cubic lanthanum aluminate [Pm3̄m] / SevenNet-l3i5 (machine-learned potential) / lowest q = 0 optical phonon frequency ν_opt (minus sign if imaginary): 119.6 cm-1
orthorhombic KAuS [Cmcm], -1.6% axial strain in the [001] direction / GGA-PBEsol / lowest q = 0 optical phonon frequency ν_opt (minus sign if imaginary): 42.58 cm-1
Bi₂SeTe₂, atomically thin sheet / LDA / lowest q = 0 optical phonon frequency ν_opt (minus sign if imaginary): 40.25 cm-1
L12 Ni3Pt [Pm-3m] / PET-OMat-S (machine-learned potential) / lowest q = 0 optical phonon frequency ν_opt (minus sign if imaginary): 152.9 cm-1
Mg2ZnO3 [P-3m1], -1% uniaxial strain along [0001] / LDA / lowest q = 0 optical phonon frequency ν_opt (minus sign if imaginary): 161.2 cm-1
monoclinic TiW [P2₁/m], +1.5% (001) biaxial strain / PET-MAD-S 1.6 (machine-learned potential) / lowest q = 0 optical phonon frequency ν_opt (minus sign if imaginary): 129.4 cm-1
hexagonal CuCo [P6̄m2] / MACE-MPA-0 (machine-learned potential) / lowest q = 0 optical phonon frequency ν_opt (minus sign if imaginary): 109.6 cm-1
spinel zinc thioaluminate / PET-OMat-S (machine-learned potential) / lowest q = 0 optical phonon frequency ν_opt (minus sign if imaginary): 114.2 cm-1
WMoO6 [P4cc], -1.6% biaxial strain in the (001) plane / GGA-PBEsol / lowest q = 0 optical phonon frequency ν_opt (minus sign if imaginary): -126.2 cm-1
α2-trititanium aluminide, -1.5% (0001) biaxial strain / MACE-MPA-0 (machine-learned potential) / lowest q = 0 optical phonon frequency ν_opt (minus sign if imaginary): 126.8 cm-1
rock salt indium nitride, +2.4% (001) biaxial strain / GFN1-xTB (tight binding) / lowest q = 0 optical phonon frequency ν_opt (minus sign if imaginary): 204.8 cm-1
rhombohedral K₂ClI [R3̄m] / LDA / lowest q = 0 optical phonon frequency ν_opt (minus sign if imaginary): 82.85 cm-1
Mo3Al [Fm-3m] / GGA-PBEsol / lowest q = 0 optical phonon frequency ν_opt (minus sign if imaginary): 176.4 cm-1
C15 HfW2 [Fd-3m] / GGA-PBE / lowest q = 0 optical phonon frequency ν_opt (minus sign if imaginary): 128.0 cm-1
cubic Ti₃AuC [Pm3̄m] / MACE-MPA-0 (machine-learned potential) / lowest q = 0 optical phonon frequency ν_opt (minus sign if imaginary): 84.03 cm-1
O3-NaScO₂ / GGA-PBE / lowest q = 0 optical phonon frequency ν_opt (minus sign if imaginary): 159.2 cm-1
orthorhombic LiInOTe [Pmm2], -1.5% (001) biaxial strain / GGA-PBE / lowest q = 0 optical phonon frequency ν_opt (minus sign if imaginary): 58.12 cm-1
BaSbBr [Fmmm] / SevenNet-0 (machine-learned potential) / lowest q = 0 optical phonon frequency ν_opt (minus sign if imaginary): -29.50 cm-1
fluorite-type CoSi2 [Fm-3m], -1% biaxial strain in the (001) plane / PW91 / lowest q = 0 optical phonon frequency ν_opt (minus sign if imaginary): 323.0 cm-1
rhombohedral In₃AlO₆ [R3], -3.6% (0001) biaxial strain / PBE+D3(BJ) / lowest q = 0 optical phonon frequency ν_opt (minus sign if imaginary): 129.8 cm-1
GeSi2 [C2/m], +3% biaxial strain in the (001) plane / Tersoff (force field) / lowest q = 0 optical phonon frequency ν_opt (minus sign if imaginary): 149.5 cm-1
BaAlSiH [P3m1], -0.8% biaxial strain in the (0001) plane / GGA-PBE / lowest q = 0 optical phonon frequency ν_opt (minus sign if imaginary): 139.1 cm-1
tetragonal strontium titanate (SrTiO₃) [P4mm] / revPBE / lowest q = 0 optical phonon frequency ν_opt (minus sign if imaginary): -71.05 cm-1
hexagonal LiNa₂CuSe₂ [P6̄m2], -0.5% (0001) biaxial strain / GGA-PBEsol / lowest q = 0 optical phonon frequency ν_opt (minus sign if imaginary): 61.03 cm-1